formula, space group, system, method, result
Ti3NbIn2N2, P3m1, -, LDA, V/N 13.9 Å³/atom
Ni3Sb, Pmmn, "(001) surface, no spin", r2SCAN, work function φ 4.67 eV
Mg2Cd3Se5, #119, Cd-site Na, "r2SCAN+rVV10, against HSE06's band edges", depth ΔE of the deepest defect level from the closer of E_c and E_v 0.56 eV; dopant acceptor level above the VBM 0.56 eV
LiBiSi2O6, #15, "neutral Si-site vacancy, Si-rich", r2SCAN, defect formation enthalpy ΔH_f 11.39 eV
copper(II) metavanadate (10-1), #2, -, r2SCAN, surface energy γ 0.44 J/m2
BaAl2Te4, #125, -, HSE06, p-type Fermi surface complexity factor calculated with the HSE06 hybrid functional 1.1; smallest eigenvalue of the HSE06 hole effective mass tensor 0.43 m0; HSE06-calculated hole mass m_h along the highest-mass direction 1.04 m0; minimum vertical separation between the two highest valence bands near the VBM (HSE06) 0.02 eV; assured p-type complexity factor at the HSE06 level 1.1; assured valence-band density of states effective mass at the HSE06 level 0.75 m0
Ca3SnSe4, #221, start: r²SCAN, GW (G0W0@r2SCAN), calculated bandgap energy 0.46 eV
Sc2GeS, #166, -, r2SCAN+rVV10, net magnetization 0.00 Bohr magnetons per atom